First-principles data

harmonic phonons (r2SCAN, with PBE+U's Born charges) gives Mg2VF6 (P42/mnm) a lowest zone-centre optical mode frequency calculated with r2SCAN (negative if imaginary) of 75 cm⁻¹, a highest q = 0 phonon frequency from the analytic part of the r2SCAN dynamical matrix of 572 cm⁻¹, a lowest wavenumber of the cell-doubling phonons calculated with r2SCAN (negative if imaginary) of 60 cm⁻¹, a softest unstable phonon frequency calculated with the r2SCAN functional (negative, or 0 if there is none) of 0 cm⁻¹, a highest frequency in the r²SCAN phonon dispersion of 599 cm⁻¹ and a phonon DOS centroid (r2SCAN) of 314 cm⁻¹.